First-principles data

Zn₂Cd₂MgS₅ (Cm, #8), (010) facet, 7.9 Å film / DFT-HSE06 / electron affinity 3.5 eV
CrMoW (P4/nmm, #129), (100) facet, 6.1 Å film / mBEEF (remark: doubtful: it includes the strain energy of another functional's geometry) / E_surf 3.4 J m-2
Ag2AlTe3 (Cc), (010) surface, 6.6 Å film / DFT-PBEsol / E_surf 0.4 J m-2
V4PS8 (F-43m), neutral S vacancy (4-fold site), 26-atom cell / DFT (LDA) / D(E) averaged from about 0.4 eV below to about 0.4 eV above E_F 0.652 states/eV per atom / electron spin polarization in an energy window around E_F 0.95 % / total magnetic moment per cell 2.306 μB / highest spin moment of any atom 0.545 μB
Cu₅Au₆Ni (Immm, #71), (001) facet, 11.9 Å film / DFT-r2SCAN / theoretical bandgap 0.0 eV
GaAg₂Ba₄ (R3̄m, #166), neutral Ba monovacancy (5-fold site), 28-atom cell, from the pure elements / r²SCAN+SOC / E_f 1.4 eV
RbGeVCl₆ (P312, #149), neutral interstitial He, 27-atom cell / DFT (LDA) / total magnetic moment per cell 6 μB / highest spin moment of any atom 1.875 μB
Mo5S3Se7 (Cm), sheet, 1 layer / DFT (LDA) (remark: doubtful) / IP 5.7 eV
Ba₃AsClBr₂ (P4/mmm, #123) / TM / V/N 39 Å³/atom
ordered Ga₀.₅Al₀.₅N (Pna2₁, #33), (010) facet, 15.7 Å film / DFT-HSE06 / theoretical min. direct gap 3.882 eV
NiSc₂Mg (P4/mmm, #123), Zn substitutional on Mg, 1 in 8 / r²SCAN+SOC (remark: doubtful: it includes the strain energy of another functional's geometry) / energy of substitution -0.3 eV
V₂Se (P4/nmm, #129), 2D sheet, 1 layer / PET-OMAD-S (machine-learned potential) (remark: doubtful: it includes the strain energy of another functional's geometry) / formation enthalpy -0.5 eV per atom